Compound	Space group	Case	Functional	Remark	Result
AlBP2	P3m1	+2% uniaxial strain along [11-20]	TASK	-	calculated band gap 0.97 eV
K2MgC2O6	R-3m	-	vdW-DF3-opt2	-	calculated band gap 4.08 eV
LiOsF6	P312	-	PBEsol+U	-	net magnetic moment 0.38 μB per atom
Al3PSb2	P3m1	-	DFT (r2SCAN)	-	volume 26.3 Å³ per atom
Hf3TaN4	Pmm2	+1.5% uniaxial strain along [100]	DFT (PBEsol)	-	volume 11.2 Å³ per atom
MgScZr2N	P4/mmm	-	DFT (PBEsol)	-	elastic constant C33 205.0 GPa; elastic constant C44 82.04 GPa; Drude plasma energy (mean over directions) 3.800 eV; Drude plasma energy (in the basal plane) 3.757 eV; Drude plasma energy (along c) 3.885 eV; resistivity times mean free path, ρλ (mean over directions) 15.99 10⁻¹⁶ Ω m²
ZnIn2SnN4	I-4	+6.75% shear, axes [100] and [001]	DFT (r2SCAN)	-	energy relative to the unstrained cell 19.09 meV/atom; shear stress 6.247 GPa
Ba2AuO2F	R-3m	-	DFT (PBEsol)	-	shear modulus (Hill average) 11.07 GPa; Young's modulus (Hill average) 30.85 GPa; elastic constant C11 81.09 GPa; elastic constant C12 57.09 GPa; elastic constant C13 39.57 GPa
ordered AlAs0.6Sb0.4	Imm2	-	DFT (PBEsol)	doubtful: two programs disagree under PBEsol	volume 25.2 Å³ per atom
In5N3P2	R-3m	-	DFT (PBEsol)	-	volume 15.5 Å³ per atom
HfWZn4	F-43m	-	PBEsol+SOC	-	density of states within about 0.2 eV of the Fermi level 0.508 states/eV per atom
ordered Ba0.75Ca0.25Se	P4/mmm	uniaxial [110] strain of -4.5%	PET-OMat-S (machine-learned potential)	-	volume 33.9 Å³ per atom
damiaoite (PtIn2)	-	uniaxial [110] strain of +1.5%	DFT (r2SCAN)	-	density of states within about 0.2 eV of the Fermi level 0.364 states/eV per atom; mean Fermi velocity 11.84 10⁵ m/s; energy relative to the unstrained cell 1.545 meV/atom; uniaxial stress, positive in tension 1.447 GPa
LaIr2B2N	I4/mmm	+0.8% uniaxial strain along [001]	HSE03	-	calculated band gap 0.00 eV
beta-strontium carbodiimide	-	under an applied pressure of 2 GPa	rev-vdW-DF2	-	hole mass (harmonic mean over directions) 0.828 m_e
Zn4SnSb	P4/mmm	-	DFT-LDA	-	volume 20.1 Å³ per atom